Calculations on neutral O in an interstitial position (O$_{i}$) in ordered Cs$_{0.5}$K$_{0.5}$Ag$_{2}$Cl$_{2}$I$_{0.5}$Br$_{0.5}$ (Pm, no. 6) (supercell of 24 atoms) with DFT-PBEsol yield a largest displacement magnitude among host-lattice atoms of 0.747 Å.

With DFT-PBE, we obtain for a neutral Si vacancy (site 4 of 8) in GeSi8C3 (Cm) (36-atom cell) a largest displacement magnitude among host-lattice atoms of 1.903 Å.

With DFT-PBEsol, we obtain for a neutral O vacancy defect (VO) (site 3 of 3) in orthorhombic tridymite (silica) (C222$_{1}$, no. 20) (supercell of 36 atoms) (remark: doubtful) a largest displacement magnitude among host-lattice atoms of 0.675 Å.

Calculations on a neutral C interstitial in hexagonal FeGe (P6/mmm) (36-atom cell) with DFT-PBE yield a largest displacement magnitude among host-lattice atoms of 1.092 Å.

Calculations on neutral F in an interstitial position (F$_{i}$) in Li$_{3}$Cl$_{2}$Br (P3m1, no. 156) (supercell of 36 atoms) with DFT-PBE yield a largest displacement magnitude among host-lattice atoms of 0.659 Å.

With DFT-PBEsol, we obtain for neutral interstitial O (O$_{i}$) in hafnium silicate (Cmmm, no. 65) (supercell of 24 atoms) a largest displacement magnitude among host-lattice atoms of 0.264 Å.

With DFT (r2SCAN), we obtain for neutral H in an interstitial position (H$_{i}$) in magnesium chromite (I4$_{1}$/amd, no. 141) (supercell of 28 atoms) a largest displacement magnitude among host-lattice atoms of 0.430 Å.

With PBE+D3(BJ), we obtain for neutral interstitial W (W$_{i}$) in ordered WS$_{1.25}$Se$_{0.75}$ (Pm, no. 6) (supercell of 24 atoms) a largest displacement magnitude among host-lattice atoms of 1.023 Å.